* hydroxylated wurtzite ZnO(0001) (5.6 bridging OH per nm²) with adsorbed H$_{2}$O$_{2}$, undissociated, 0.92 molecules/nm²: r²SCAN+rVV10 (remark: the slab has an unscreened polarization field; at best metastable, as a reacted form is lower in r2SCAN+rVV10; a bond of the surface opens) shortest O_ads–Zn_surf bond distance 2.09 Å, shortest hydrogen-to-acceptor distance, O-H···O, with the H from the adsorbate 1.32 Å, maximum adsorption-induced O–H bond length change 0.154 Å, largest change in O–O bond distance upon adsorption 0.019 Å